r2SCAN with spin–orbit coupling gives Rb4H2BrCl in P2/m a spin splitting of the valence band of 0.00 meV, an α (VB spin splitting) of 0.00 eV Å, a SOC-induced conduction-band spin splitting of 0.00 meV and a coefficient α of the linear-in-k spin splitting in the conduction band of 0.00 eV Å.
r2SCAN with spin–orbit coupling gives intermetallic KSnBi in P6₃mc a spin splitting of the valence band of 98 meV and a SOC-induced conduction-band spin splitting of 110 meV.
r2SCAN with spin–orbit coupling predicts that C₁₅H₉F₅N₂O in P1̄ has a spin splitting of the valence band of 0.00 meV, an α (VB spin splitting) of 0.00 eV Å, a SOC-induced conduction-band spin splitting of 0.00 meV and a coefficient α of the linear-in-k spin splitting in the conduction band of 0.00 eV Å.
r2SCAN with spin–orbit coupling gives Na₄BeF₆ (sodium beryllium fluoride) in Cc a spin splitting of the valence band of 2 meV and a SOC-induced conduction-band spin splitting of 0.00 meV.
r2SCAN with spin–orbit coupling gives Li₃SbSe₃ in R3c a spin splitting of the valence band of 95 meV and a SOC-induced conduction-band spin splitting of 6 meV.
r2SCAN with spin–orbit coupling gives FrScF₄ (francium scandium fluoride) in Cmcm a spin splitting of the valence band of 0.00 meV, an α (VB spin splitting) of 0.00 eV Å, a SOC-induced conduction-band spin splitting of 0.00 meV and a coefficient α of the linear-in-k spin splitting in the conduction band of 0.00 eV Å.
r2SCAN with spin–orbit coupling predicts that NaLi₂IBr₂ in Cmc2₁ has a spin splitting of the valence band of 0.00 meV and a SOC-induced conduction-band spin splitting of 0.00 meV.
r2SCAN with spin–orbit coupling gives RbOsO₄F in C2/m a spin splitting of the valence band of 0.00 meV, an α (VB spin splitting) of 0.00 eV Å, a SOC-induced conduction-band spin splitting of 0.00 meV and a coefficient α of the linear-in-k spin splitting in the conduction band of 0.00 eV Å.